First-principles data

| Compound | System | Functional | Result |
|---|---|---|---|
| Ti-doped Rh Σ5 (310)[001] symmetric tilt grain boundary (fcc) | optimal segregation site, A = 0.91 nm² per solute atom | r2SCAN | minimum Ti-Rh distance from the solute 2.59 Å; Bader charge of the Ti solute 1.56 e; Voronoi volume of the Ti solute 13.6 Å³ |
| Ti_Al at the Σ3 (112)[1$\bar{1}$0] STGB in CsCl-type RhAl | optimal segregation site, A = 0.87 nm² per solute atom | r2SCAN | minimum Ti-Rh distance from the solute 2.53 Å; minimum Ti-Al distance from the solute 2.95 Å; Bader charge of the Ti solute 1.54 e; Voronoi volume of the Ti solute 13.5 Å³ |